{"compound": "cubic ZnTe(100)/tetragonal SrS₂(001) heterostructure", "method": "r2SCAN+rVV10 with HSE06 band edges", "valence offset (film less substrate) [eV]": -0.0833, "conduction offset (film less substrate) [eV]": -0.425}
{"compound": "orthorhombic GeAsSe(001)/cubic Xe(111) heterostructure", "method": "r2SCAN+rVV10 with HSE06 band edges", "valence offset (film less substrate) [eV]": 1.96, "conduction offset (film less substrate) [eV]": -2.74}
{"compound": "rhombohedral ZrCl₂(0001)/hexagonal WSe₂(0001) heterostructure", "method": "r2SCAN+rVV10 with HSE06 band edges", "valence offset (film less substrate) [eV]": 0.727, "conduction offset (film less substrate) [eV]": 0.679}
{"compound": "SnSe(100) (Pnma)/monoclinic LaVO₄(001) heterostructure", "method": "r2SCAN+rVV10 with HSE06 band edges", "valence offset (film less substrate) [eV]": 3.72, "conduction offset (film less substrate) [eV]": -0.412}